{"compound": "OH adsorbed on GaN(10-10), with one OH on each top Ga and one H on each top N", "system": "coverage 1.01 per nm², reacted: OH2 (with H from the surface, unbound)", "method": "ωB97M-V//r2SCAN+rVV10", "remark": "not checked against measurements; other products may be lower", "reaction energy for chemisorption from the gas, with reaction at the surface (negative = exothermic) [eV]": -0.90}
{"compound": "ZrSi2", "space_group": "Cmcm", "system": "Cu migration by the vacancy mechanism, on Zr's site, paired with a vacancy of Zr, axes c < a < b", "method": "r2SCAN", "QTAIM (Bader) net atomic charge of Cu at the saddle point [e]": -0.36, "transition-state copper magnetic moment [μ_B]": 0, "relaxation volume ΔV_rel at the transition state [Å^3]": 1.7, "minimum Cu-Si distance at the transition state [Å]": 2.25, "minimum Cu-Zr distance at the transition state [Å]": 2.78}